Relaxed structures from a DFT study of the aqueous equilibrium C3H4O4 ⇌ C3H3O4⁻ + H⁺; ligand, in any protonation state: malonate

They can include metastable forms and fragments. Learned potentials proposed many of the starting structures.

A dissolved species (3 C, 3 H and 4 O atoms, charge -1, singlet), relaxed in B3LYP-D4 in a continuum of water:
10
pbc="F F F"
O -0.687 2.224 0.679
C -0.542 1.01 0.592
O -1.18 0.18 1.389
C 0.393 0.392 -0.436
C 0.442 -1.139 -0.544
O 1.141 -1.635 -1.449
O -0.23 -1.813 0.309
H 1.411 0.751 -0.208
H 0.145 0.816 -1.422
H -0.892 -0.786 1.09

A dissolved species (3 C, 3 H and 4 O atoms, charge -1, singlet), relaxed in B3LYP-D4 in a continuum of water:
10
pbc="F F F"
O 0.53 -1.739 0.937
C 0.155 -1.026 0.022
O -0.725 -1.449 -0.894
C 0.594 0.393 -0.194
C -0.37 1.422 0.453
O -1.362 0.986 1.092
O -0.069 2.632 0.284
H 1.589 0.53 0.254
H 0.662 0.613 -1.269
H -1.003 -2.361 -0.686

A dissolved species with 12 outer waters (3 C, 27 H and 16 O atoms, charge -1, singlet), relaxed in B3LYP-D4 in a continuum of water:
46
pbc="F F F"
O -1.547 3.155 -1.113
C -1.663 1.938 -1.181
O -2.637 1.32 -0.54
C -0.73 1.09 -2.021
C -0.717 -0.419 -1.784
O 0.214 -1.074 -2.31
O -1.647 -0.928 -1.079
H 0.289 1.487 -1.926
H -1.02 1.252 -3.075
H -2.483 0.317 -0.658
O -2.417 1.429 2.409
H -1.875 0.613 2.312
H -2.656 1.641 1.49
O 1.906 0.061 -4.191
H 1.308 -0.337 -3.516
H 2.491 -0.665 -4.454
O 2.354 -3.277 0.448
H 1.581 -3.308 1.051
H 2.448 -2.328 0.195
O -0.864 -0.74 1.684
H -0.56 -1.633 1.966
H -1.188 -0.878 0.773
O -1.471 -3.664 -0.395
H -1.622 -2.72 -0.627
H -0.694 -3.894 -0.956
O 2.544 -0.698 -0.551
H 2.124 -0.031 0.047
H 1.884 -0.818 -1.259
O -0.884 3.429 3.459
H -1.455 2.705 3.092
H -1.199 3.565 4.365
O 1.131 1.057 0.985
H 0.434 0.442 1.308
H 1.404 1.581 1.774
O 1.718 2.645 3.188
H 1.974 2.125 3.965
H 0.787 2.935 3.369
O -0.064 -3.36 1.914
H -0.64 -3.573 1.13
H -0.303 -3.996 2.605
O 0.567 4.435 -2.44
H -0.18 3.998 -1.976
H 0.379 5.383 -2.368
O 0.874 -3.757 -1.9
H 1.465 -3.686 -1.114
H 0.638 -2.822 -2.097

A dissolved species with 12 outer waters (3 C, 27 H and 16 O atoms, charge -1, singlet), relaxed in B3LYP-D4 in a continuum of water:
46
pbc="F F F"
O 1.363 1.482 2.616
C 1.326 0.414 2.009
O 0.485 -0.535 2.354
C 2.266 0.12 0.861
C 1.91 -1.042 -0.066
O 2.511 -1.108 -1.158
O 1.033 -1.88 0.337
H 3.246 -0.116 1.313
H 2.414 1.036 0.275
H 0.567 -1.281 1.645
O 0.293 -0.682 -4.432
H 0.745 -1.475 -4.053
H -0.62 -0.725 -4.061
O -0.396 1.63 -0.964
H -0.786 0.731 -0.9
H 0.343 1.533 -1.607
O -1.575 -0.906 -0.627
H -0.803 -1.345 -0.227
H -2.164 -0.604 0.113
O 1.651 1.087 -2.783
H 1.152 0.527 -3.429
H 2.116 0.427 -2.231
O -1.973 -0.146 3.728
H -1.09 -0.415 3.405
H -2.171 -0.723 4.48
O -3.214 0.186 1.238
H -2.933 1.122 1.094
H -2.892 -0.016 2.143
O 1.644 -2.76 -3.181
H 2.015 -2.19 -2.465
H 1.006 -3.318 -2.686
O 2.954 3.604 1.687
H 2.401 2.865 2.021
H 2.756 4.344 2.278
O -1.104 2.539 3.485
H -1.552 1.703 3.73
H -0.195 2.24 3.272
O -2.161 2.751 0.904
H -1.445 2.504 0.281
H -1.744 2.754 1.797
O 0.054 -3.986 -1.201
H 0.412 -3.261 -0.637
H -0.893 -3.792 -1.274
O -2.227 -0.796 -3.27
H -2.023 -0.89 -2.309
H -2.704 -1.605 -3.507

A dissolved species with 12 outer waters (3 C, 27 H and 16 O atoms, charge -1, singlet), relaxed in B3LYP-D4 in a continuum of water:
46
pbc="F F F"
O 1.648 3.096 -0.367
C 1.772 1.887 -0.531
O 2.488 1.161 0.301
C 1.133 1.171 -1.707
C 1.143 -0.357 -1.696
O 0.438 -0.957 -2.538
O 1.886 -0.94 -0.84
H 1.675 1.5 -2.611
H 0.104 1.538 -1.825
H 2.4 0.175 -0.019
O -1.127 -2.289 1.465
H -1.843 -2.928 1.599
H -0.438 -2.755 0.922
O 1.414 1.01 3.032
H 1.221 0.045 3.151
H 1.856 1.073 2.166
O -0.753 4.137 0.589
H 0.106 3.873 0.196
H -0.619 5.038 0.92
O 0.149 -3.694 -2.555
H 0.293 -2.715 -2.595
H 0.799 -4.068 -3.168
O -1.086 2.031 2.41
H -0.181 1.736 2.673
H -0.952 2.832 1.858
O -2.74 3.85 -1.407
H -2.056 3.963 -0.713
H -2.894 2.88 -1.448
O 0.763 -1.628 3.427
H 1.441 -2.282 3.141
H 0.002 -1.824 2.837
O -1.695 0.282 -3.839
H -2.251 0.557 -3.077
H -0.909 -0.131 -3.417
O 0.961 -3.318 0.075
H 1.345 -2.457 -0.231
H 0.681 -3.733 -0.772
O -3.114 1.072 -1.545
H -2.564 0.702 -0.8
H -4.015 0.75 -1.394
O 2.438 -3.636 2.388
H 3.352 -3.382 2.189
H 1.985 -3.655 1.514
O -1.467 0.225 0.368
H -1.368 0.846 1.131
H -1.422 -0.68 0.747

A dissolved species with 12 outer waters (3 C, 27 H and 16 O atoms, charge -1, singlet), relaxed in B3LYP-D4 in a continuum of water:
46
pbc="F F F"
O 2.133 -2.042 1.737
C 2.291 -1.633 0.59
O 2.024 -2.347 -0.485
C 2.779 -0.245 0.275
C 1.624 0.704 -0.081
O 0.437 0.319 0.134
O 1.935 1.83 -0.542
H 3.299 0.175 1.148
H 3.482 -0.268 -0.57
H 1.467 -3.176 -0.283
O -3.314 -0.448 -1.139
H -2.884 0.381 -0.804
H -4.14 -0.524 -0.638
O -1.622 -2.413 2.581
H -2.549 -2.556 2.821
H -1.609 -2.285 1.596
O 0.771 3.281 -2.562
H -0.149 3.536 -2.321
H 1.104 2.765 -1.791
O 4.472 2.46 -1.358
H 3.563 2.224 -1.049
H 4.351 3.273 -1.87
O -0.442 0.114 2.842
H -0.064 0.156 1.938
H -0.871 -0.77 2.875
O 0.287 -4.245 -0.125
H -0.417 -3.562 -0.21
H 0.322 -4.421 0.845
O 0.542 -4.172 2.643
H -0.286 -3.655 2.761
H 1.196 -3.483 2.396
O -2.447 1.937 2.504
H -3.288 1.526 2.755
H -1.754 1.259 2.717
O -1.26 -1.942 -0.07
H -0.582 -1.234 -0.018
H -2.044 -1.508 -0.487
O -1.819 3.902 -1.762
H -2.47 3.772 -2.469
H -1.908 3.104 -1.179
O -1.898 1.694 -0.194
H -1.001 1.276 -0.129
H -2.169 1.841 0.745
O 0.692 1.521 -4.661
H 1.48 1.711 -5.191
H 0.734 2.168 -3.911

A dissolved species with 12 outer waters (3 C, 27 H and 16 O atoms, charge -1, singlet), relaxed in B3LYP-D4 in a continuum of water:
46
pbc="F F F"
O 1.391 -0.215 0.051
C 1.14 0.182 -1.089
O 0.66 -0.589 -2.032
C 1.319 1.622 -1.485
C 0.104 2.464 -1.058
O -0.974 1.872 -0.786
O 0.269 3.715 -1.026
H 2.219 2.031 -1.007
H 1.424 1.717 -2.576
H 0.327 -1.493 -1.686
O -2.583 3.081 1.073
H -2.26 4.005 1.002
H -2.084 2.631 0.348
O 0.147 -4.223 0.873
H -0.609 -4.661 1.293
H 0.354 -3.426 1.44
O -1.155 1.773 3.055
H -0.229 1.788 2.719
H -1.672 2.294 2.394
O -2.218 -0.596 -0.377
H -1.698 0.209 -0.595
H -1.728 -1.339 -0.779
O 2.676 4.895 -1.543
H 1.806 4.46 -1.363
H 2.481 5.844 -1.54
O 0.642 -1.939 2.164
H 0.977 -1.42 1.405
H -0.263 -1.559 2.314
O -0.02 -4.732 -3.158
H 0.537 -5.174 -2.47
H -0.751 -5.345 -3.324
O -1.839 -0.814 2.37
H -2.019 -0.745 1.402
H -1.631 0.112 2.649
O 1.539 -5.62 -1.076
H 1.548 -6.563 -0.851
H 1.1 -5.176 -0.315
O -0.55 -2.743 -1.345
H -0.475 -3.402 -2.079
H -0.323 -3.258 -0.533
O -1.255 5.469 0.402
H -0.695 4.845 -0.127
H -0.664 5.81 1.091
O 1.455 1.731 2.064
H 1.5 1.038 1.369
H 2.079 1.442 2.746

A dissolved species with 12 outer waters (3 C, 27 H and 16 O atoms, charge -1, singlet), relaxed in B3LYP-D4 in a continuum of water:
46
pbc="F F F"
O 2.887 -1.449 0.117
C 2.053 -0.821 -0.53
O 1.055 -1.393 -1.173
C 2.051 0.681 -0.621
C 1.079 1.305 0.394
O 0.543 0.562 1.258
O 0.892 2.551 0.299
H 3.057 1.071 -0.414
H 1.752 1.002 -1.629
H 0.856 -2.358 -0.843
O 2.038 -5.658 -0.036
H 2.841 -5.092 -0.164
H 2.128 -6.028 0.856
O -2.336 -1.565 3.23
H -2.329 -1.476 4.195
H -2.307 -0.635 2.884
O -1.111 2.552 -2.886
H -1.757 2.924 -2.244
H -0.26 2.997 -2.668
O -2.057 0.898 2.08
H -1.105 0.805 1.831
H -2.539 0.782 1.221
O 0.263 -3.565 -0.149
H 0.189 -3.153 0.751
H 0.877 -4.335 -0.058
O 0.177 -2.097 2.136
H 0.384 -1.204 1.784
H -0.704 -1.991 2.563
O -3.305 0.682 -0.355
H -3.326 1.636 -0.586
H -2.604 0.317 -0.948
O 1.282 3.748 -2.091
H 1.172 4.702 -1.966
H 1.216 3.357 -1.181
O -1.416 3.592 1.332
H -1.786 2.8 1.775
H -0.544 3.262 0.999
O -2.907 3.408 -0.926
H -3.533 4.142 -1.018
H -2.387 3.586 -0.097
O 4.037 -3.882 -0.533
H 3.602 -3.033 -0.289
H 4.833 -3.924 0.018
O -1.329 -0.088 -2.126
H -0.494 -0.452 -1.775
H -1.128 0.836 -2.418
